Q: What does r2SCAN give for Al$_3$InP$_2$SbAs (space group Cm, #8) (biaxially strained by +1% in the (100) plane)?
A: The volume is 25 Å³ per atom.

Q: What does HSE06 give for Cu$_2$Ge$_3$ (space group P6$_3$/mmc, #194) (remark: without LO-TO splitting)?
A: The highest zone-center phonon is 223 cm⁻¹.

Task: estimate the HSE06 result for Al$_3$GaP$_3$As (space group P3m1, #156).
Answer: computed band gap 2.3 eV

Task: estimate the PBEsol result for NaLiMoO4 (space group I-4).
Answer: volume 16 Å³ per atom

Task: estimate the MS1 result for Ir$_8$ReMn (space group P4/m, #83) (parallel magnetic moments).
Answer: computed band gap 0.0 eV

Q: What does HSE06 give for BaCu2TiS4 (space group I222) (at 1.5 GPa)?
A: The computed smallest direct gap is 1.581 eV and the hole mass (harmonic mean over directions) is 0.474 m_e.

Q: What does revTPSS give for CaZnO2 (space group Pmmn) (remark: doubtful: it includes the strain energy of another functional's geometry)?
A: The formation energy is -2.1 eV per atom.

Task: estimate the BEEF-vdW result for Cu$_2$Ni$_7$ (space group C2/m, #12).
Answer: volume 11 Å³ per atom

Task: estimate the SevenNet-l3i5 (machine-learned potential) result for Ti$_2$YLiO$_6$ (space group R3, #146).
Answer: lowest optical phonon at the zone centre (negative if imaginary) 168.6 cm⁻¹

Task: estimate the PBEsol result for Ca3In2Ge4 (space group C2/m).
Answer: density of states within about 0.2 eV of the Fermi level 0.262 states/eV per atom

Task: estimate the LDA result for Lu4FeZn3 (space group P4/mmm) (on the lattice of Sc4FeZn3).
Answer: density of states within about 0.2 eV of the Fermi level 0.783 states/eV per atom

Q: What does PET-OMat-S (machine-learned potential) give for Sn$_3$RuY$_3$Ge$_2$ (space group P-62m, #189)?
A: The volume is 23 Å³ per atom.

Q: What does r2SCAN give for HgCuAgGeS$_4$ (space group I-4, #82) (under uniaxial strain of -2% in the [100] direction)?
A: The computed band gap is 0.3 eV.

Task: estimate the PET-OMat-S (machine-learned potential) result for SnLiNaF$_6$ (space group P312, #149).
Answer: volume 13 Å³ per atom

Q: What does MACE-MPA-0 (machine-learned potential) give for Al$_3$Fe$_2$RhHf$_3$ (space group P-62m, #189)?
A: The volume is 16 Å³ per atom.

Task: estimate the LDA result for Cs2GeCl3Br (space group I4mm).
Answer: electron effective mass 0.21 electron masses

Task: estimate the r2SCAN result for Ga$_4$Ca$_2$Na (space group Immm, #71) ((100) biaxial strain, ε$_∥$ = -2.25%, ε$_⊥$ = 0).
Answer: computed band gap 0.0 eV

Task: estimate the PBEsol result for AlInSe$_2$ (space group I-42d, #122) (under 1 GPa).
Answer: volume 25 Å³ per atom

Task: estimate the rev-vdW-DF2 result for InSbSeTe$_2$ (space group R3m, #160) (under 4 GPa).
Answer: volume 28 Å³ per atom

Task: estimate the MACE-MPA-0 (machine-learned potential) result for AgSO$_4$ (space group I-4, #82) (remark: doubtful: it relaxed to a cell whose proportions differ from the given one's by over 8%).
Answer: bulk modulus 16 GPa

Q: What does r2SCAN give for AsBi (space group C2/m, #12) (remark: doubtful: it relaxed to a cell whose proportions differ from the given one's by over 8%)?
A: The bulk modulus is 27 GPa.

Task: estimate the HSE06+D3(BJ) result for C$_{14}$H$_{14}$N$_4$S$_4$ (space group P-1, #2).
Answer: computed band gap 0.7 eV

Task: estimate the HSE03 result for NbTaSe (space group P4mm, #99) (P4mm configuration, 27% heteroatomic pairs).
Answer: density of states within about 0.4 eV of the Fermi level 0.504 states/eV per atom

Task: estimate the SevenNet-l3i5 (machine-learned potential) result for Sn$_2$Al$_4$FeSc$_2$ (space group I4/mmm, #139).
Answer: lowest optical phonon at the zone centre (negative if imaginary) 49.87 cm⁻¹

Task: estimate the HSE06 result for B$_2$PN (space group Pm, #6) (remark: doubtful: it includes the strain energy of another functional's geometry).
Answer: energy relative to the Amm2 order 7.928 meV/atom

Task: estimate the r2SCAN result for Ti$_2$HgC (space group R-3m, #166).
Answer: volume 15 Å³ per atom

Task: estimate the PBEsol+DMFT result for Ni4FeGa5 (space group P4/mmm).
Answer: computed band gap 0.0 eV

Q: What does r2SCAN give for Na2Li2MgZnTe4 (space group Cm) (+1.2% uniaxial strain along [010])?
A: The volume is 27 Å³ per atom.

Task: estimate the N12 result for AuNaSe (space group Cmme, #67).
Answer: static dielectric constant 8

Task: estimate the rVV10 result for C$_{18}$H$_{15}$ClF$_3$NO (space group P1, #1) (remark: doubtful: the cell isn't fully relaxed).
Answer: lowest optical phonon at the zone centre (negative if imaginary) 29.88 cm⁻¹

Q: What does PET-OMat-S (machine-learned potential) give for Ni$_3$Cr (space group Pmmm, #47) (biaxially strained by +1.5% in the (001) plane)?
A: The volume is 11 Å³ per atom.

Task: estimate the BLYP+D3(BJ) result for gamma-Ge3N4 (space group Fd-3m).
Answer: volume 10 Å³ per atom